First-principles data

Be-doped polar orthorhombic ZrO2 (Pca2₁) with Be on 3.12% of cation sites and charge-compensating vacancies on 1.56% of O sites, (001) film at 0% biaxial strain, one quasi-random Zr31BeO63 cell | r2SCAN+rVV10 | volume per cation site: 33.94 Å³ | mean polar displacement of the anions from their fluorite sites: 0.262 Å | mean in-plane stress (positive if tensile): 0.0 GPa